DFT results

Crystal; Space group; System; Theory; Remark; Specific surface energy [J/m²]
(203)-oriented Er3 S1 Tl1 surface; Pnma, No. 62; -; r2SCAN; -; 1.13
K2ZnO2; Ibam; (101) surface; r2SCAN; -; 0.48
(221)-oriented In1 S6 Y3 surface; Cmc2_1, No. 36; -; r2SCAN; -; 0.58
(110)-oriented Ni7 Pd1 Si8 surface; P-1, No. 2; nonmagnetic calculation; r2SCAN; -; 1.85
(001)-oriented K4 O12 W3 Zn1 surface; P2_12_12_1, No. 19; -; r2SCAN; -; 0.13
(103)-oriented Mo3 Nb4 Ti1 surface; P4/mmm, No. 123; -; r2SCAN; -; 2.55
HfRe; Pm-3m; (211) surface; r2SCAN; -; 2.98
Ba3ScTe5; P63/mcm; (10-10) surface; r2SCAN+rVV10; -; 0.50
(33-1)-oriented Ga1 Ni2 S3 surface; Cc, No. 9; -; r2SCAN; -; 0.57
(210)-oriented Cd4 S1 Se3 surface; Pmn2_1, No. 31; -; r2SCAN+rVV10; -; 0.45
(011)-oriented Bi1 Ca2 O4 surface; Pbam, No. 55; -; r2SCAN+rVV10; -; 0.85
FeBi2; I4/mcm; (110) surface; r2SCAN; -; 0.06
(221)-oriented Cr3Si-type Mo3Pt surface; -; -; r2SCAN; -; 2.91
(100)-oriented Ga1 Ge2 Li1 Se6 surface; Cc, No. 9; -; r2SCAN; -; 0.31
(110)-oriented In4 La1 Ni1 surface; Cmcm, No. 63; nonmagnetic calculation; r2SCAN; -; 0.93
(010)-oriented Be1 N4 Si2 Zn1 surface; Pc, No. 7; -; r2SCAN; -; 2.33
(100)-oriented Ca3 Ni4 Si4 surface; Immm, No. 71; nonmagnetic calculation; r2SCAN; -; 1.27
(110)-oriented Hg8 In1 surface; C2/m, No. 12; -; r2SCAN+rVV10; -; 0.47
Y3RuGe2; Pnma; (100) surface; r2SCAN; -; 1.17
Zr5Cd3; P4/mmm; (103) surface; r2SCAN; -; 1.59
(123)-oriented Cu2 Ga9 Y3 surface; Immm, No. 71; -; r2SCAN; -; 1.06
beta-PbO2; P42/mnm; (100) surface; r2SCAN; -; 0.95
(131)-oriented Ag4 Ge2 Sr1 surface; Cmmm, No. 65; -; r2SCAN; -; 0.77
(100)-oriented Li3 O4 Pa1 surface; I4/mmm, No. 139; -; r2SCAN; -; 0.77
Fe2Co3Ga; P-3m1; (11-20) surface; r2SCAN; -; 2.43
Pb2P2Se6 (lead hexaselenohypodiphosphate); P2_1/c, No. 14; (100) face; r2SCAN+rVV10; -; 0.29
(001)-oriented Co4 Ge1 Tc3 surface; I4/mmm, No. 139; -; r2SCAN; -; 2.09
(321)-oriented Ni1 Rh1 Sc4 surface; I422, No. 97; -; r2SCAN; -; 1.40
(001)-oriented N4 Zn1 Zr6 surface; Cmcm, No. 63; -; r2SCAN; -; 2.04
GeBrF3; Cmc21; (111) surface; r2SCAN+rVV10; -; 0.10
(132)-oriented Al5 Sb3 Te3 surface; Pmm2, No. 25; -; r2SCAN; -; 0.54
(110)-oriented Ag2 Hg1 Se4 Si1 surface; I-42m, No. 121; -; r2SCAN; perhaps lowered by a distortion; 0.30